Computed values

According to GLLB-SC, cubic perovskite KTO has a calculated offset of the lowest direct bandgap above the fundamental bandgap with the GLLB-SC functional of 0.54 eV.